Simulation summary

We ran r2SCAN meta-GGA on CsNdO2 (space group P63/mmc) and found that its heat of formation is -2.77 eV per atom.
When the Ti2ReSi(211) surface (space group No. 40) is calculated with DFT (PBEsol), the surface energy σ is 2.40 J m⁻².
When SrMgIr2O6 (space group P-31m) is calculated with HSE06 hybrid DFT, the calculated minimum vertical gap between the valence and conduction bands is 1.10 eV.
We ran r2SCAN meta-GGA on SrCa3BiTe3 (space group No. 221) and found that its G is 15 GPa and its E is 39 GPa.